Relaxed structures from a DFT study of S on Zn's site at the perfect screw dislocation in ZnS (F-43m)

They can include metastable forms and reference structures, such as a clean host or a free molecule. Learned potentials proposed many of the starting structures, and made any amorphous part.

The defect in the dipole's cell (S289Zn287), relaxed in r2SCAN:
576
Lattice="20.1315 -18.6379 1.9058 19.5898 18.6379 -1.9058 0 0 15.2456" pbc="T T T"
Zn 13.943 9.661 -0.724
Zn 27.167 9.762 -0.707
S 13.947 11.986 -0.735
Zn 24.954 6.647 -0.565
S 18.36 8.902 -0.562
S 24.969 8.976 -0.57
S 22.766 5.845 -0.483
Zn 18.354 6.572 -0.511
Zn 20.551 9.701 -0.512
Zn 16.14 12.765 -0.527
Zn 22.765 3.514 -0.351
S 20.553 12.031 -0.44
Zn 22.742 12.833 -0.449
S 16.123 15.089 -0.348
S 22.712 15.161 -0.25
Zn 18.301 15.892 -0.231
Zn 27.263 0.398 0.022
S 35.085 -0.463 0.097
S 1.919 -0.387 0.107
Zn 37.254 0.347 0.123
Zn 4.09 0.43 0.183
Zn 25.153 -2.682 0.318
Zn 11.923 -2.742 0.4
S 8.484 -0.346 0.391
S 31.135 0.894 0.365
S 4.045 2.751 0.429
S 29.605 -3.402 0.527
Zn 6.231 3.542 0.611
Zn 32.872 3.526 0.647
Zn 29.64 -5.745 0.745
S 6.23 5.868 0.663
S 32.737 5.837 0.799
Zn 8.438 6.618 0.886
Zn 10.631 9.738 0.929
Zn 31.777 -2.652 1.05
Zn 9.791 -5.757 1.129
S 10.66 2.682 1.069
S 30.594 2.841 1.141
S 12.85 5.784 1.121
Zn 28.254 6.651 1.126
Zn 10.644 0.356 1.16
S 15.055 8.883 1.193
S 28.275 8.975 1.175
S 7.586 -6.544 1.312
Zn 12.867 3.448 1.279
S 26.063 5.873 1.332
Zn 15.052 6.554 1.279
Zn 17.25 9.669 1.336
Zn 23.855 9.739 1.347
S 9.809 -3.426 1.355
Zn 26.048 3.546 1.441
S 19.466 5.807 1.405
Zn 21.656 6.608 1.42
S 21.664 8.939 1.392
S 17.251 11.996 1.381
S 23.861 12.07 1.439
S 17.28 2.675 1.468
Zn 19.469 3.477 1.54
Zn 19.44 12.794 1.473
Zn 5.303 -2.661 1.61
S 15.127 -0.462 1.583
S 23.868 2.738 1.561
Zn 17.31 0.346 1.687
S 19.415 15.12 1.658
Zn 21.595 15.931 1.68
S 21.714 -0.396 1.803
Zn 23.893 0.405 1.809
S 31.739 -0.354 1.908
S 28.359 -0.296 1.919
S 38.363 -0.425 2.005
Zn 33.98 0.32 2.034
Zn 0.814 0.39 2.031
S 19.65 -3.518 2.076
Zn 15.253 -2.766 2.083
Zn 21.837 -2.718 2.107
S 5.191 -0.356 2.073
S 17.583 -15.961 2.342
Zn 19.771 -15.158 2.3
Zn 19.702 -5.843 2.295
S 13.081 -3.56 2.313
S 26.269 -3.467 2.256
Zn 28.435 -2.557 2.344
Zn 7.356 0.454 2.3
S 19.751 -12.827 2.42
Zn 21.946 -12.031 2.435
S 21.937 -9.701 2.424
Zn 17.531 -8.962 2.446
S 17.51 -6.636 2.35
S 24.119 -6.581 2.367
Zn 15.363 -12.059 2.528
Zn 24.135 -8.91 2.493
Zn 26.32 -5.791 2.475
S 33.866 2.652 2.521
S 7.344 2.77 2.528
S 15.33 -9.737 2.579
Zn 13.102 -5.873 2.554
S 28.561 -9.685 2.678
S 30.749 -6.562 2.692
Zn 31.6 6.585 2.746
S 9.543 5.819 2.821
Zn 10.895 -8.911 2.877
Zn 9.545 3.485 2.928
S 11.734 8.923 2.863
S 10.897 -6.579 2.989
Zn 32.946 -5.793 3.012
S 32.926 -3.444 3.039
S 29.381 5.825 2.983
Zn 11.747 6.589 2.996
S 13.931 12.018 3.026
Zn 29.233 3.504 3.096
Zn 13.937 9.687 3.062
Zn 27.165 9.763 3.101
Zn 6.468 -5.776 3.246
S 11.813 -0.522 3.217
S 13.97 2.65 3.217
S 16.162 5.774 3.201
Zn 24.952 6.644 3.245
S 18.36 8.901 3.248
S 24.968 8.975 3.241
Zn 16.165 3.443 3.35
S 22.765 5.843 3.33
Zn 18.355 6.571 3.299
Zn 20.552 9.699 3.3
Zn 16.13 12.774 3.275
Zn 8.6 -2.616 3.408
Zn 13.985 0.31 3.439
S 27.089 2.746 3.374
S 20.554 12.029 3.37
Zn 22.743 12.831 3.361
S 16.116 15.097 3.447
S 6.431 -3.442 3.471
Zn 35.129 -2.754 3.458
S 20.577 2.708 3.464
Zn 22.762 3.512 3.456
S 18.427 -0.427 3.625
Zn 27.082 0.391 3.632
S 22.714 15.159 3.559
Zn 18.297 15.893 3.574
Zn 20.608 0.38 3.684
S 24.929 -0.39 3.765
S 1.918 -0.388 3.917
S 35.08 -0.448 3.906
Zn 37.253 0.352 3.93
S 16.36 -3.551 4.008
S 22.94 -3.498 4.044
Zn 18.54 -2.745 3.961
Zn 4.088 0.428 3.994
Zn 25.132 -2.706 4.115
S 20.88 -15.924 4.193
Zn 23.067 -15.12 4.245
S 20.805 -6.615 4.213
Zn 11.922 -2.743 4.212
S 8.485 -0.347 4.202
S 4.043 2.749 4.241
Zn 16.477 -15.19 4.282
S 23.054 -12.792 4.343
Zn 18.644 -12.066 4.335
S 18.63 -9.736 4.349
Zn 20.826 -8.943 4.324
Zn 16.4 -5.872 4.253
Zn 23 -5.823 4.252
S 29.618 -3.433 4.33
S 16.444 -12.856 4.418
S 25.246 -9.675 4.415
S 14.208 -6.656 4.449
S 27.436 -6.569 4.41
Zn 6.23 3.537 4.422
Zn 25.251 -12.005 4.461
Zn 14.212 -8.981 4.501
Zn 32.745 3.451 4.479
S 6.226 5.863 4.475
Zn 27.451 -8.902 4.558
Zn 29.634 -5.762 4.56
S 32.705 5.786 4.616
Zn 8.434 6.608 4.698
Zn 10.625 9.714 4.743
S 11.998 -9.721 4.751
Zn 9.79 -5.758 4.94
S 10.661 2.681 4.879
S 30.469 2.822 4.906
S 12.85 5.783 4.929
Zn 28.262 6.64 4.919
Zn 31.808 -2.749 4.957
Zn 10.646 0.355 4.971
S 15.049 8.887 4.984
S 28.276 8.968 4.977
S 7.585 -6.544 5.123
Zn 12.868 3.447 5.089
S 26.063 5.879 5.146
Zn 15.051 6.557 5.081
Zn 17.245 9.671 5.142
S 9.809 -3.427 5.167
Zn 30.181 0.605 5.176
S 19.466 5.807 5.218
Zn 21.656 6.608 5.233
S 21.663 8.939 5.204
Zn 23.855 9.739 5.159
S 17.246 11.999 5.181
S 17.28 2.676 5.281
Zn 26.017 3.556 5.276
S 23.859 12.07 5.251
Zn 19.436 12.794 5.28
Zn 5.305 -2.663 5.421
S 15.125 -0.463 5.395
S 23.848 2.741 5.386
Zn 19.469 3.477 5.354
Zn 17.308 0.347 5.499
S 19.415 15.12 5.462
Zn 21.596 15.929 5.488
S 21.696 -0.399 5.626
S 28.186 -0.36 5.623
Zn 23.865 0.415 5.644
S 31.862 -0.629 5.808
S 38.361 -0.425 5.811
Zn 0.812 0.388 5.84
S 19.644 -3.524 5.89
Zn 15.252 -2.767 5.895
Zn 21.829 -2.721 5.921
S 5.193 -0.358 5.882
Zn 33.933 0.308 5.854
Zn 19.769 -15.159 6.115
Zn 19.695 -5.849 6.106
S 13.08 -3.561 6.125
S 26.268 -3.464 6.066
Zn 7.357 0.451 6.11
S 17.58 -15.961 6.162
S 19.749 -12.829 6.234
Zn 21.944 -12.032 6.248
S 21.936 -9.702 6.237
S 17.505 -6.646 6.162
S 24.117 -6.582 6.179
Zn 28.475 -2.678 6.165
Zn 15.329 -12.088 6.341
Zn 17.519 -8.974 6.257
Zn 24.134 -8.912 6.305
Zn 26.318 -5.796 6.286
S 33.832 2.636 6.332
S 7.344 2.766 6.338
S 15.319 -9.758 6.391
Zn 13.101 -5.874 6.366
S 28.555 -9.697 6.49
S 30.749 -6.594 6.505
S 9.541 5.811 6.633
Zn 31.602 6.593 6.557
Zn 10.894 -8.912 6.689
Zn 9.544 3.479 6.74
S 11.734 8.906 6.677
S 10.896 -6.581 6.8
Zn 29.307 3.59 6.843
S 29.373 5.896 6.817
Zn 11.745 6.575 6.809
Zn 32.97 -5.897 6.854
S 32.978 -3.594 6.899
Zn 13.948 9.636 6.884
Zn 27.17 9.757 6.91
S 13.957 11.953 6.86
S 11.813 -0.522 7.03
S 13.97 2.65 7.029
S 16.159 5.778 7.009
Zn 6.467 -5.778 7.058
S 22.767 5.847 7.145
Zn 18.353 6.573 7.111
Zn 24.956 6.65 7.061
S 18.356 8.904 7.057
S 24.969 8.978 7.054
Zn 20.549 9.7 7.111
Zn 16.138 12.763 7.089
Zn 8.599 -2.617 7.221
S 27.146 2.786 7.177
Zn 16.165 3.446 7.161
S 20.548 12.031 7.181
Zn 22.74 12.83 7.174
S 6.429 -3.444 7.284
Zn 35.131 -2.777 7.276
Zn 13.986 0.31 7.251
S 20.573 2.71 7.282
Zn 22.755 3.519 7.283
S 16.134 15.085 7.261
S 18.421 -0.427 7.441
S 22.71 15.159 7.372
Zn 18.308 15.89 7.385
Zn 20.599 0.382 7.506
Zn 27.111 0.471 7.493
S 24.97 -0.374 7.57
S 35.087 -0.465 7.71
S 1.922 -0.39 7.723
Zn 37.249 0.343 7.742
S 16.359 -3.551 7.82
Zn 18.538 -2.745 7.774
Zn 4.092 0.427 7.804
S 22.949 -3.49 7.854
Zn 25.141 -2.698 7.931
S 20.879 -15.926 8.005
S 20.806 -6.614 8.024
Zn 11.923 -2.743 8.024
S 8.483 -0.349 8.014
Zn 16.444 -15.202 8.093
Zn 23.065 -15.122 8.057
Zn 18.631 -12.072 8.145
Zn 20.822 -8.944 8.135
Zn 16.401 -5.873 8.064
Zn 23 -5.819 8.063
S 29.634 -3.442 8.143
S 4.045 2.748 8.051
S 16.432 -12.866 8.229
S 23.052 -12.794 8.156
S 18.625 -9.74 8.16
S 25.245 -9.676 8.227
S 27.439 -6.57 8.221
Zn 6.231 3.536 8.233
Zn 25.249 -12.006 8.273
Zn 14.215 -8.98 8.312
S 14.21 -6.655 8.26
Zn 32.742 3.445 8.296
S 6.226 5.862 8.286
Zn 27.45 -8.904 8.37
Zn 29.646 -5.781 8.369
S 32.705 5.784 8.427
Zn 8.434 6.606 8.509
S 12.003 -9.714 8.563
Zn 10.627 9.705 8.553
Zn 31.845 -2.735 8.725
S 10.659 2.678 8.692
S 30.47 2.822 8.701
S 12.848 5.779 8.745
Zn 9.791 -5.758 8.751
Zn 10.644 0.353 8.783
Zn 28.259 6.661 8.754
S 15.053 8.873 8.814
S 28.275 8.985 8.799
S 7.587 -6.547 8.933
Zn 12.866 3.444 8.902
Zn 15.052 6.546 8.899
S 9.809 -3.428 8.978
Zn 30.255 0.606 9.044
S 19.466 5.81 9.03
S 26.066 5.882 8.963
Zn 21.657 6.61 9.049
S 21.663 8.941 9.016
Zn 17.246 9.667 8.957
Zn 23.856 9.738 8.973
S 17.247 11.995 9.002
S 17.28 2.679 9.094
Zn 26.043 3.56 9.09
S 23.859 12.07 9.063
Zn 19.435 12.794 9.095
Zn 5.302 -2.664 9.233
S 15.127 -0.461 9.209
S 23.869 2.744 9.196
Zn 19.47 3.48 9.172
Zn 17.309 0.35 9.316
S 19.413 15.121 9.281
Zn 21.593 15.931 9.303
S 21.711 -0.395 9.435
S 28.227 -0.348 9.42
Zn 23.882 0.417 9.452
S 38.378 -0.427 9.614
Zn 0.824 0.39 9.647
S 19.649 -3.521 9.7
Zn 15.253 -2.765 9.707
Zn 21.834 -2.718 9.733
S 31.885 -0.669 9.706
S 5.19 -0.359 9.696
Zn 33.95 0.284 9.656
Zn 19.759 -15.162 9.923
Zn 19.697 -5.847 9.918
S 13.082 -3.559 9.937
S 26.278 -3.459 9.876
Zn 7.355 0.451 9.922
S 17.57 -15.967 9.967
S 19.744 -12.831 10.043
S 21.934 -9.702 10.047
S 17.507 -6.645 9.973
S 24.119 -6.579 9.989
Zn 28.486 -2.683 9.973
Zn 21.939 -12.033 10.058
Zn 17.519 -8.974 10.069
Zn 24.132 -8.91 10.116
Zn 26.321 -5.796 10.096
S 33.837 2.622 10.14
Zn 15.327 -12.09 10.154
S 15.32 -9.759 10.203
Zn 13.103 -5.872 10.178
S 7.343 2.767 10.15
S 28.554 -9.7 10.301
S 30.755 -6.603 10.317
S 9.541 5.812 10.445
Zn 31.605 6.593 10.366
Zn 10.897 -8.909 10.501
S 11.733 8.91 10.493
S 10.898 -6.577 10.612
Zn 9.544 3.48 10.552
S 29.38 5.883 10.637
Zn 11.744 6.578 10.622
Zn 32.984 -5.929 10.66
S 33.012 -3.633 10.685
Zn 29.329 3.572 10.664
Zn 13.946 9.642 10.706
Zn 27.167 9.763 10.729
S 13.95 11.962 10.694
S 11.812 -0.521 10.841
S 13.968 2.65 10.842
S 16.159 5.776 10.827
Zn 6.468 -5.779 10.868
Zn 18.352 6.573 10.923
Zn 24.96 6.643 10.882
S 18.357 8.904 10.871
S 24.97 8.974 10.869
Zn 20.549 9.702 10.923
Zn 16.135 12.761 10.907
Zn 8.598 -2.616 11.032
S 27.164 2.777 10.991
Zn 16.163 3.445 10.975
S 22.77 5.845 10.958
S 20.55 12.032 10.993
Zn 22.741 12.833 10.985
S 6.429 -3.445 11.095
Zn 35.146 -2.784 11.087
Zn 13.984 0.311 11.063
S 20.588 2.712 11.093
Zn 22.776 3.515 11.1
S 16.126 15.084 11.087
S 22.711 15.161 11.184
Zn 18.301 15.892 11.203
S 18.435 -0.422 11.253
Zn 20.619 0.384 11.322
Zn 27.127 0.461 11.308
S 24.983 -0.375 11.376
S 35.128 -0.467 11.509
S 1.919 -0.387 11.539
Zn 37.281 0.345 11.545
S 16.364 -3.548 11.631
Zn 18.543 -2.742 11.585
Zn 4.089 0.428 11.617
S 22.953 -3.489 11.664
Zn 25.146 -2.698 11.745
S 20.884 -15.924 11.809
S 20.808 -6.612 11.836
Zn 11.922 -2.742 11.835
S 8.483 -0.348 11.826
Zn 16.445 -15.207 11.902
Zn 23.068 -15.12 11.865
Zn 20.823 -8.942 11.946
Zn 16.403 -5.87 11.875
Zn 23.002 -5.817 11.875
S 4.044 2.75 11.862
S 16.433 -12.869 12.04
S 23.053 -12.792 11.964
Zn 18.631 -12.072 11.956
S 18.627 -9.74 11.972
S 25.244 -9.676 12.037
S 27.436 -6.572 12.031
S 29.635 -3.454 11.951
Zn 6.23 3.539 12.044
Zn 25.249 -12.005 12.083
Zn 14.216 -8.978 12.122
S 14.212 -6.654 12.071
Zn 32.753 3.441 12.099
S 6.227 5.864 12.097
Zn 27.449 -8.906 12.18
Zn 29.642 -5.79 12.177
S 32.709 5.782 12.235
Zn 8.435 6.611 12.32
S 12.005 -9.714 12.374
Zn 10.625 9.719 12.367
Zn 31.871 -2.834 12.503
S 10.659 2.68 12.504
S 30.49 2.782 12.53
Zn 9.79 -5.756 12.562
Zn 10.643 0.354 12.595
S 12.849 5.782 12.558
Zn 28.266 6.651 12.569
S 15.052 8.879 12.634
S 28.277 8.978 12.612
S 7.586 -6.543 12.747
Zn 12.866 3.447 12.714
Zn 15.052 6.551 12.715
S 9.809 -3.426 12.79
S 19.464 5.81 12.839
S 26.076 5.866 12.779
S 21.663 8.941 12.826
Zn 17.248 9.667 12.771
Zn 23.855 9.741 12.783
S 17.25 11.995 12.817
Zn 30.243 0.553 12.904
S 17.28 2.678 12.904
Zn 26.081 3.535 12.928
Zn 21.655 6.611 12.856
S 23.86 12.072 12.873
Zn 19.438 12.794 12.907
Zn 5.303 -2.662 13.045
S 15.127 -0.461 13.018
S 23.894 2.74 13.012
Zn 19.469 3.48 12.976
Zn 17.309 0.349 13.122
S 19.414 15.121 13.094
Zn 21.594 15.932 13.115
S 21.739 -0.39 13.249
S 28.211 -0.359 13.243
S 31.969 -0.722 13.345
Zn 23.925 0.411 13.285
S 38.368 -0.425 13.441
Zn 33.997 0.312 13.441
S 19.655 -3.517 13.511
Zn 15.254 -2.765 13.517
Zn 21.842 -2.713 13.546
S 5.191 -0.357 13.507
Zn 0.817 0.39 13.466
Zn 19.776 -15.156 13.729
Zn 19.701 -5.843 13.729
S 13.082 -3.558 13.747
S 26.275 -3.461 13.687
Zn 7.356 0.454 13.734
S 17.591 -15.964 13.767
S 17.51 -6.642 13.784
S 24.119 -6.578 13.8
Zn 28.48 -2.675 13.777
S 19.751 -12.826 13.852
Zn 21.946 -12.029 13.868
S 21.937 -9.699 13.858
Zn 17.522 -8.971 13.88
Zn 24.135 -8.908 13.928
Zn 26.32 -5.793 13.908
S 33.886 2.648 13.931
Zn 15.331 -12.088 13.963
S 15.322 -9.757 14.013
Zn 13.103 -5.871 13.987
S 7.343 2.769 13.962
S 28.555 -9.695 14.112
S 30.747 -6.587 14.135
Zn 31.616 6.605 14.168
Zn 10.896 -8.906 14.31
S 9.542 5.817 14.256
S 11.734 8.92 14.304
S 10.898 -6.575 14.423
Zn 9.544 3.484 14.363
Zn 11.745 6.586 14.434
Zn 32.969 -5.901 14.49
S 32.975 -3.596 14.544
Zn 29.359 3.571 14.474
S 29.397 5.878 14.453
S 16.16 5.776 14.639
Zn 6.467 -5.776 14.681
S 11.812 -0.521 14.653
S 13.969 2.651 14.653
Zn 8.599 -2.615 14.843
S 27.215 2.743 14.822
Zn 16.164 3.444 14.785
S 6.43 -3.442 14.906
Zn 35.128 -2.785 14.904
Zn 13.985 0.311 14.874
S 20.58 2.711 14.897
S 18.43 -0.424 15.058
Zn 20.611 0.382 15.119
S 25.043 -0.361 15.202
S 16.363 -3.547 15.441
Zn 18.543 -2.742 15.394
S 22.959 -3.483 15.475
S 20.883 -15.922 15.624
S 20.812 -6.607 15.647
Zn 16.485 -15.188 15.697
Zn 23.069 -15.118 15.678
Zn 16.404 -5.869 15.685
Zn 23.007 -5.811 15.687
S 16.449 -12.853 15.848
S 23.056 -12.79 15.776
Zn 18.646 -12.062 15.766
S 18.633 -9.731 15.783
S 25.25 -9.671 15.849
Zn 20.829 -8.937 15.757
S 27.442 -6.559 15.842
Zn 25.252 -12.001 15.895
Zn 14.219 -8.973 15.931
S 14.213 -6.649 15.882
Zn 27.455 -8.894 15.991
S 12.007 -9.705 16.183
